a free-standing (001) slab of polar orthorhombic (Pca21) ZrO2 with 6 cation layers (polar axis [001], (1×2) surface cell of 53 Å² with 2 × (OH⁻ adsorbed on the P+ surface, H⁺ on the P− surface) and 1 Ba_Zr + 1 V_O, dopants at the slab center) was studied in one-shot HSE06 on r2SCAN+rVV10 orbitals and geometries (remark: not checked against measurements), where its solution energy (taking up rock-salt BaO and giving off monoclinic ZrO2) equals 0.277 eV per Ba.